Calculated properties

[r2SCAN with HSE06's shift] melt-quenched amorphous Ge-Se-Si-Te (27 at.% Se, 17 at.% Si and 10 at.% Te, balance Ge) (remark: a learned potential made the glass): optical constant n at 1550 nm = 3.731
[r2SCAN with HSE06's shift] melt-quenched amorphous Se-S-Ge-Sb (20 at.% S, 13 at.% Ge and 8 at.% Sb, balance Se) (remark: a learned potential made the glass): optical constant n at 1550 nm = 2.512
[r2SCAN with HSE06's shift] melt-quenched amorphous Ge2As3Te5 (remark: a learned potential made the glass): optical constant n at 1550 nm = 4.196
[r2SCAN with HSE06's shift] amorphous Si20Te80 (remark: a learned potential made the glass): optical constant n at 1550 nm = 3.607
[r2SCAN with HSE06's shift] amorphous Ge50Se30S20 (remark: a learned potential made the glass): optical constant n at 1550 nm = 3.498
[r2SCAN with HSE06's shift] amorphous Si32Ge13Te55 (remark: a learned potential made the glass): optical constant n at 1550 nm = 3.425
[r2SCAN with HSE06's shift] melt-quenched amorphous As-Se-Ge (31 at.% Se and 22 at.% Ge, balance As) (remark: a learned potential made the glass): optical constant n at 1550 nm = 3.456
[r2SCAN with HSE06's shift] melt-quenched amorphous Sb-Ge-Te-S (29 at.% Ge, 22 at.% Te and 19 at.% S, balance Sb) (remark: a learned potential made the glass): optical constant n at 1550 nm = 4.467
[r2SCAN with HSE06's shift] amorphous Si44Se56 (remark: a learned potential made the glass): optical constant n at 1550 nm = 2.333
[r2SCAN with HSE06's shift] melt-quenched amorphous Se-Ge-Si-S (28 at.% Ge, 24 at.% Si and 10 at.% S, balance Se) (remark: a learned potential made the glass): optical constant n at 1550 nm = 2.913
[r2SCAN with HSE06's shift] melt-quenched amorphous Ge-Te-S (37 at.% Te and 23 at.% S, balance Ge) (remark: a learned potential made the glass): optical constant n at 1550 nm = 3.756
[r2SCAN with HSE06's shift] amorphous Ge32As28Se22S18 (remark: a learned potential made the glass): optical constant n at 1550 nm = 3.223